First-principles data

r2SCAN+rVV10 predicts that GeSi2C3 (space group P3m1) has an atomic volume of 11.6 Å^3/atom.